crystal  space group  method  result  experimental value
Hf₃InS₆  No. 162  r2SCAN+rVV10  density 5.43 g/cm^3; cohesive energy (E_coh) 5.70 eV/atom; total density of states (TDOS) at E_F 0.294 per eV per atom  -
Hg4Ti2Te3S  P-3m1  r2SCAN meta-GGA  density 8.10 g/cm^3; E_compound − E_competing phases 53 meV atom⁻¹; cohesive energy (E_coh) 2.67 eV/atom; total density of states (TDOS) at E_F 0.30 per eV per atom  -
SiO2  Ibam  r2SCAN meta-GGA  density 2.57 g/cm^3; E_compound − E_competing phases -386 meV atom⁻¹; cohesive energy (E_coh) 6.47 eV/atom  SiO2 (hexagonal): density = 2650 kg/m³ (298 K); SiO2 (phase not stated): cohesive energy = 1857 kJ/mol (atomisation enthalpy)
Ti₁₄PtNiBi₁₆O₅₆  No. 5  r2SCAN meta-GGA  density 7.52 g/cm^3; cohesive energy (E_coh) 5.31 eV/atom  -
NbAlCl₈  No. 63  r2SCAN+rVV10  density 2.52 g/cm^3; E_compound − E_competing phases 20 meV atom⁻¹; cohesive energy (E_coh) 3.77 eV/atom  -
Ca₂Sr₂Ba₂KH₅S₄  No. 68  r2SCAN meta-GGA  density 3.16 g/cm^3; cohesive energy (E_coh) 3.74 eV/atom  -
Nb₃PrO₉  No. 33  r2SCAN meta-GGA  density 5.95 g/cm^3; E_compound − E_competing phases 7 meV atom⁻¹  -
Cu₃PdN  No. 221  r2SCAN meta-GGA  density 9.02 g/cm^3; E_compound − E_competing phases 144 meV atom⁻¹; total density of states (TDOS) at E_F 0.06 per eV per atom  -
Mg₆Sc₄La₆Ca₃BaGe₁₀H₆  No. 99  r2SCAN meta-GGA  density 4.67 g/cm^3; E_compound − E_competing phases 33 meV atom⁻¹; cohesive energy (E_coh) 3.84 eV/atom; total density of states (TDOS) at E_F 0.19 per eV per atom  -
ReTi₃O  No. 63  r2SCAN meta-GGA  density 8.40 g/cm^3; cohesive energy (E_coh) 6.16 eV/atom; total density of states (TDOS) at E_F 0.936 per eV per atom  -
Be₂Sr₃Ba₃O₈  No. 155  r2SCAN meta-GGA  density 5.29 g/cm^3; E_compound − E_competing phases 29 meV atom⁻¹; cohesive energy (E_coh) 5.50 eV/atom  -
AgHF2  P4/mbm  r2SCAN meta-GGA  density 5.47 g/cm^3; E_compound − E_competing phases 12 meV atom⁻¹; cohesive energy (E_coh) 3.16 eV/atom  -
Ba₄SiTe₂  No. 122  r2SCAN meta-GGA  density 4.94 g/cm^3; E_compound − E_competing phases 21 meV atom⁻¹; cohesive energy (E_coh) 3.86 eV/atom  -
NbTi₄ZrRbSi₁₀As₂  No. 59  r2SCAN meta-GGA  density 4.57 g/cm^3; E_compound − E_competing phases 53 meV atom⁻¹; cohesive energy (E_coh) 5.01 eV/atom; total density of states (TDOS) at E_F 0.24 per eV per atom  -
MoZnGa2  I4/mmm  r2SCAN meta-GGA  density 8.57 g/cm^3; E_compound − E_competing phases 2 meV atom⁻¹; cohesive energy (E_coh) 3.35 eV/atom; total density of states (TDOS) at E_F 0.09 per eV per atom  -
Ba6Fe7O16Cl  I-42d  r2SCAN+U+rVV10  density 4.45 g/cm^3; E_compound − E_competing phases 36 meV atom⁻¹  -
Ta3AuC2Sb  P21/m  DFT (PBEsol)  density 14.10 g/cm^3; E_compound − E_competing phases 24 meV atom⁻¹; total density of states (TDOS) at E_F 0.51 per eV per atom  -
Mg2Hf3Se8  P213  r2SCAN+rVV10  density 6.14 g/cm^3; E_compound − E_competing phases 39 meV atom⁻¹; cohesive energy (E_coh) 4.97 eV/atom  -
BeZn₂CdTe₄  No. 121  r2SCAN+rVV10  density 5.65 g/cm^3; E_compound − E_competing phases 9 meV atom⁻¹; cohesive energy (E_coh) 2.81 eV/atom  -
Al₆Ru₂Ni₃  No. 139  r2SCAN meta-GGA  density 6.45 g/cm^3; E_compound − E_competing phases 37 meV atom⁻¹; cohesive energy (E_coh) 5.07 eV/atom; total density of states (TDOS) at E_F 0.25 per eV per atom  -
LiSc5Hf2(AsO4)8  I-42m  r2SCAN meta-GGA  density 5.11 g/cm^3; E_compound − E_competing phases 30 meV atom⁻¹; cohesive energy (E_coh) 5.46 eV/atom  -
AlRuSi14N32  P1  r2SCAN meta-GGA  density 4.47 g/cm^3; E_compound − E_competing phases 442 meV atom⁻¹; cohesive energy (E_coh) 5.26 eV/atom  -
NbMg₂Li₃O₆  No. 70  r2SCAN meta-GGA  density 3.87 g/cm^3; E_compound − E_competing phases -3 meV atom⁻¹; cohesive energy (E_coh) 5.38 eV/atom  -
ReAuN₂  No. 187  r2SCAN meta-GGA  density 14.55 g/cm^3; E_compound − E_competing phases 2 meV atom⁻¹; cohesive energy (E_coh) 5.17 eV/atom; total density of states (TDOS) at E_F 0.14 per eV per atom  -
NaC₂H  No. 57  r2SCAN+rVV10  density 1.70 g/cm^3; E_compound − E_competing phases 56 meV atom⁻¹; cohesive energy (E_coh) 4.82 eV/atom; total density of states (TDOS) at E_F 0.04 per eV per atom  -
Sn9As6OSe2  Cm  r2SCAN meta-GGA  density 6.19 g/cm^3; cohesive energy (E_coh) 3.23 eV/atom; total density of states (TDOS) at E_F 0.093 per eV per atom  -
InSbO₄  No. 83  r2SCAN meta-GGA  density 5.40 g/cm^3; E_compound − E_competing phases 111 meV atom⁻¹; cohesive energy (E_coh) 4.30 eV/atom  InSbO4 (tetragonal, P42/mnm): density = 6.89 g/cm³ (calculated from lattice parameters)
Mo₄Zr₃Hf₃N₆S₈Br₄F₂  No. 143  r2SCAN meta-GGA  density 5.44 g/cm^3; E_compound − E_competing phases 21 meV atom⁻¹; cohesive energy (E_coh) 5.64 eV/atom  -
NbCuAlSi  Pmmm  r2SCAN meta-GGA  density 6.22 g/cm^3; E_compound − E_competing phases 181 meV atom⁻¹; cohesive energy (E_coh) 4.93 eV/atom; total density of states (TDOS) at E_F 0.43 per eV per atom  -
ordered CaTe₀.₅Se₀.₅  No. 194  r2SCAN+rVV10  density 4.10 g/cm^3; cohesive energy (E_coh) 4.47 eV/atom  -
Zn₂Pt₂Ba  No. 139  r2SCAN meta-GGA  density 10.46 g/cm^3; cohesive energy (E_coh) 3.97 eV/atom; total density of states (TDOS) at E_F 0.339 per eV per atom  -
NbFeSb  F-43m  r2SCAN meta-GGA  density 8.64 g/cm^3; E_compound − E_competing phases -19 meV atom⁻¹; cohesive energy (E_coh) 4.80 eV/atom  -